Calculated properties

a-In–Ga–Zn–O with cation ratio In:Ga:Zn = 2:1:3, In atom (bonded to 6 O; 3.88 Å from the defect) at an O vacancy with two H 3.6 and 3.9 Å away (charge +2; as one H on metal and a hydroxyl; the missing O was bonded to 1 In and 3 Zn; the metals nearest to the vacant site are Zn at 1.7 Å, Zn at 2.2 Å, Zn at 2.2 Å, In at 2.5 Å and Zn at 3.0 Å) | r²SCAN (remark: not checked against measurements; a learned potential made the glass; without the cell's charged background, about 0.2 eV higher per unit of positive charge; with the core hole its sign may differ) | initial-state In 1s binding-energy shift (relative to its element's mean in the defect-free film) 0.18 eV | initial-state In 1s binding-energy shift (relative to the same atom without the defect) -0.25 eV
a-In–Ga–Zn–O with cation ratio In:Ga:Zn = 3:1:1, In atom (bonded to 5 O; 3.92 Å from the defect) at interstitial H (charge +1; as a hydroxyl; nearest metals Zn at 2.4 Å, In at 2.6 Å, In at 2.7 Å, In at 2.8 Å and In at 3.4 Å) | r²SCAN (remark: not checked against measurements; a learned potential made the glass; without the cell's charged background, about 0.2 eV higher per unit of positive charge; with the core hole its sign may differ) | initial-state In 1s binding-energy shift (relative to its element's mean in the defect-free film) -0.01 eV | initial-state In 1s binding-energy shift (relative to the same atom without the defect) -0.05 eV
amorphous In-Ga-Zn oxide (In:Ga:Zn = 1:1:4), In atom (bonded to 6 O; 2.70 Å from the defect) at interstitial H (charge +1; as a hydroxyl; nearest metals Zn at 2.4 Å, Ga at 2.4 Å, Zn at 2.6 Å, In at 2.7 Å and Ga at 2.8 Å) | r²SCAN (remark: not checked against measurements; a learned potential made the glass; includes a lasting rearrangement of the glass; without the cell's charged background, about 0.2 eV higher per unit of positive charge; with the core hole its sign may differ) | initial-state In 1s binding-energy shift (relative to its element's mean in the defect-free film) 0.47 eV | initial-state In 1s binding-energy shift (relative to the same atom without the defect) 0.24 eV
In₂O₃ in the amorphous state, In atom (bonded to 5 O; 3.35 Å from the defect) at interstitial H (charge -1; as H on metal; nearest metals In at 1.9 Å, In at 2.1 Å, In at 2.9 Å, In at 3.3 Å and In at 3.4 Å) | r²SCAN (remark: not checked against measurements; a learned potential made the glass; usually not the lowest form at this charge; without the cell's charged background, about 0.2 eV higher per unit of positive charge; with the core hole its sign may differ) | initial-state In 1s binding-energy shift (relative to its element's mean in the defect-free film) -0.35 eV | initial-state In 1s binding-energy shift (relative to the same atom without the defect) 0.07 eV